First-principles data

NH2/NH-terminated β-Si3N4(0001) with 6.0 NH2 nm⁻² and 6.0 NH nm⁻², surface N atom (bonded to 2 H and 2 Si; donating 2 H bonds to N; 1.4 Å below the adsorbate-free surface's top heavy atom) beside intact adsorbed GeCl4, coverage 0.67 per nm² by r2SCAN on r2SCAN+rVV10 geometries (remark: a bond of the surface opens) -> Q_Bader of N (ground state) -1.85 e, Bader charge of N with the core hole (hole charge included) -1.56 e